InAg3Tl2Te4 (P42/mcm) by r2SCAN+rVV10 → magnetic moment 0.0 μB/atom
FeCdI4 (I-4) by r2SCAN+rVV10 → magnetic moment 0.0 μB/atom
NaCl (Cmcm) by r²SCAN → magnetic moment 0.0 μB/atom
CrMnTe2Br (Pnma) by r2SCAN+rVV10 → magnetic moment 1.6 μB/atom
FeO (I4/mmm) by r2SCAN+U → magnetic moment 0.0 μB/atom
BiRa3O3Br3 (Pnma) by r2SCAN+rVV10 → magnetic moment 0.0 μB/atom
Cr2MnTl2O6 (P21/c) by r2SCAN+rVV10 (remark: the magnetic order is undecided) → magnetic moment 0.0 μB/atom
Fe2YGe2 (I4/mmm) by PBEsol → magnetic moment 0.0 μB/atom
NaTi2Cl6 (C2/m) by r2SCAN+U+rVV10 (remark: the magnetic order is undecided) → magnetic moment 0.3 μB/atom
Rh2CoFe2Mn (P-3m1) by r²SCAN → magnetic moment 2.3 μB/atom
Pd8PrB (Cmmm) by r2SCAN+rVV10 (remark: 4f moments left out) → magnetic moment 0.0 μB/atom
CoSc2Lu (Cmcm) by PBEsol → magnetic moment 0.0 μB/atom
Ba2PBr (R-3m) by r²SCAN → magnetic moment 0.0 μB/atom
BiAu2K (P4/nmm) by r2SCAN+rVV10 → magnetic moment 0.0 μB/atom
CrCu3F12 (R-3) by r2SCAN+U → magnetic moment 0.0 μB/atom
RbLiMoO4 (Cm) by r²SCAN → magnetic moment 0.0 μB/atom
ordered Hf0.5Ti0.5Se2 (P2/m) by HSE06+D3 → magnetic moment 0.0 μB/atom
PbMnO4 (I41md) by r2SCAN+U → magnetic moment 0.0 μB/atom
AlO2H (Fdd2) by HSE06 → magnetic moment 0.0 μB/atom
Bi2GdO4I (P4/mmm) by r2SCAN+rVV10 → magnetic moment 0.0 μB/atom
γ-CuBr (F-43m) by vdW-DF-cx → magnetic moment 0.0 μB/atom
W3FeLiCl12 (P2) by r2SCAN+U+rVV10 → magnetic moment 0.0 μB/atom
ScBO3 (R32) by PBE → magnetic moment 0.0 μB/atom
Co5Fe4Ge3 (P3m1) by r²SCAN → magnetic moment 1.4 μB/atom